DFT results

Calculations on an α-In2Se3-type monolayer of AlInSe3 (Se-Al-Se-In-Se from the bottom) (the polar form is the one with its fourfold metal below, in a form with sixfold metals and the middle anion off-centre, on the polar form's lattice) with DFT-LDA (remark: not checked against measurements) yield a ΔE_tot w.r.t. the polar polymorph of 33.56 meV per 5-atom cell.
With DFT-LDA, we obtain for an In2O3 monolayer in the α-In2Se3 structural family (in a form with sixfold metals and the middle anion centred (AbCaB), on its own relaxed lattice) (remark: not checked against measurements) a ΔE_tot w.r.t. the polar polymorph of -362.59 meV per 5-atom cell.
With r2SCAN meta-GGA, we obtain for an α-In2Se3-type monolayer of Al2SSe2 (Se-Al-S-Al-Se from the bottom) (in a form that is polar, but stacked as AbBaC, on its own relaxed lattice) (remark: not checked against measurements) a ΔE_tot w.r.t. the polar polymorph of 7.68 meV per 5-atom cell.
Calculations on an α-In2Se3-type Al2S2Se monolayer ordered S-Al-S-Al-Se upward (the polar form is the one with its fourfold metal below, in a form with sixfold metals and the middle anion off-centre, on its own relaxed lattice) with r²SCAN+rVV10 (remark: not checked against measurements) yield a ΔE_tot w.r.t. the polar polymorph of 163.81 meV per 5-atom cell.
Calculations on an α-In2Se3-type monolayer of GaInTe3 (Te-Ga-Te-In-Te from the bottom) (the polar form is the one with its fourfold metal below, in a form with the polarity reversed, on its own relaxed lattice) with DFT-LDA (remark: not checked against measurements; the gap closes away from the polar form, so it's sensitive to the k-mesh) yield a ΔE_tot w.r.t. the polar polymorph of 289.90 meV per 5-atom cell.
With r2SCAN meta-GGA, we obtain for an α-In2Se3-type monolayer of Ga2SSe2 (Se-Ga-S-Ga-Se from the bottom) (in a form with both metals fourfold, on its own relaxed lattice) (remark: not checked against measurements) a ΔE_tot w.r.t. the polar polymorph of -24.23 meV per 5-atom cell.
With DFT (PBEsol), we obtain for a Ga2Te3 monolayer in the α-In2Se3 structural family (in a form with sixfold metals and the middle anion centred (AbCaB), on its own relaxed lattice) (remark: not checked against measurements; the gap closes away from the polar form, so it's sensitive to the k-mesh; the polar form is unstable) a ΔE_tot w.r.t. the polar polymorph of 152.26 meV per 5-atom cell.
With DFT (PBEsol), we obtain for a Ga2S3 monolayer in the α-In2Se3 structural family (at -4% biaxial strain, in a form with sixfold metals and the middle anion off-centre, on the polar form's lattice) (remark: not checked against measurements) a ΔE_tot w.r.t. the polar polymorph of 51.90 meV per 5-atom cell.